Calculated properties

r²SCAN+U predicts that Cs₃FeF₅ [C2/m] has a calculated least direct gap of 3.63 eV.
r2SCAN gives CsNaZrF₆ [Cmc2₁] a calculated least direct gap of 7.71 eV.
In experiments on KAl(SO4)2 (P321), the density is 2.75 g/cm³. HSE06 gives KAl(SO₄)₂ [P3̄] a calculated least direct gap of 8.07 eV and a density of 2.68 g/cm³.
r²SCAN0 gives RbLi₄F₅ [Cmmm] a calculated least direct gap of 10.98 eV, a density of 3.20 g/cm³ and an energy above competing phases of 41 meV/atom.